AuCu3Sn4 (#12) by PBE -> separation of the closest pair of atoms 2.541 Å
ordered InP0.5Sb0.5 (#156), (11-20) facet, 4.4-Å-thick slab by PW91 -> calculated VBM–CBM gap 1.64 eV
In2AlSb2As (#44), (100) facet, 4.4-Å-thick slab by r2SCAN+D3(BJ) -> electron affinity (EA) 3.67 eV
CuInSeS (Cc), (010) surface, 4.0 Å film by PBE -> IP 5.32 eV
CdHgSeTe (#156), (11-20) facet, 9.1-Å-thick slab by PBE -> average nearest-neighbor distance 2.694 Å, distance between the top and bottom atomic planes of the slab 7.575 Å, separation of the closest pair of atoms 2.618 Å
Te2TiO6 (#14) by PBEsol -> calculated density 4.567 g/cc, average nearest-neighbor distance 1.902 Å, a 5.375 Å, unit-cell parameter b 6.874 Å, c lattice constant 9.438 Å, angle β between the conventional lattice vectors a and c 123.7 °
Li2MgTl (#225), Zn atom occupying a Tl lattice site, x_Zn = 25% by WC (remark: doubtful) -> electronic density of states near the Fermi level (within about 0.4 eV) 0.347 states/eV per atom
MnFePtCo (#99), (110) facet, 6.1-Å-thick slab by PBE -> electronic density of states near the Fermi level (within about 0.2 eV) 0.636 states/eV per atom, spin polarization around the Fermi energy -40.43 %, maximum spin magnetic moment on a single atom 3.809 μB
Cd4S2TeSe (#6) by HSE06 -> calculated VBM–CBM gap 1.14 eV
BaPt2S3 (P41212), Ca substituting for Ba, 1 in 4 by PET-OMat-S (machine-learned potential) -> substitution energy E_sub 0.86 eV
tetragonal tungsten disilicide (#139) by PBEsol (remark: doubtful: it includes the strain energy of another functional's geometry) -> formation energy per atom -0.44 eV/atom; vs measured: formation enthalpy = -94.1 kJ/mol (298 K)
Ta3TiC4 (#221) by PBE -> electronic density of states near the Fermi level (within about 0.4 eV) 0.310 states/eV per atom